DFT results

compound	symmetry	system	functional	result
In3Ga4Sb7	P1	-	r2SCAN meta-GGA	a-axis lattice constant 4.462 Å; cell length b 7.725 Å; cell length c 13.41 Å
RuO2	Pa-3	S substituting for O, 1 in 32	r2SCAN meta-GGA	a-axis lattice constant 4.869 Å; mean dopant–neighbour distance over the 3 closest atoms 2.130 Å; ΔV_atom/V_atom 1.905 %
Sr3Cu2O7	I4/mmm	Ca substituting for Sr (9-fold site), 1 in 12	r2SCAN meta-GGA	a-axis lattice constant 3.844 Å; cell length c 19.72 Å; mean dopant–neighbour distance over the 9 closest atoms 2.574 Å; ΔV_atom/V_atom -0.802 %
rocksaline MgMoN2	-	Pb(Mo), 1 in 8	r2SCAN meta-GGA	a-axis lattice constant 2.960 Å; cell length c 10.54 Å; mean dopant–neighbour distance over the 6 closest atoms 2.244 Å; ΔV_atom/V_atom 3.620 %
vysotskite (palladium monosulfide)	-	O(S), 1 in 16	r2SCAN meta-GGA	a-axis lattice constant 6.424 Å; cell length c 6.585 Å; mean dopant–neighbour distance over the 4 closest atoms 2.190 Å; ΔV_atom/V_atom -2.305 %
Cs3H2Br	P-3m1	Ba substituting for Cs (next to 6 H), 1 in 12	r2SCAN meta-GGA	a-axis lattice constant 4.695 Å; cell length c 11.80 Å; mean dopant–neighbour distance over the 6 closest atoms 2.787 Å; ΔV_atom/V_atom -1.130 %
MgZn2SSe2	No. 119	-	HSE06 hybrid DFT	a-axis lattice constant 4.014 Å; cell length c 17.16 Å
cobalt monotelluride (CoTe)	No. 129	Cl(Te), 1 in 16	r2SCAN+rVV10	a-axis lattice constant 3.696 Å; cell length c 6.023 Å; mean dopant–neighbour distance over the 4 closest atoms 2.250 Å; ΔV_atom/V_atom -1.113 %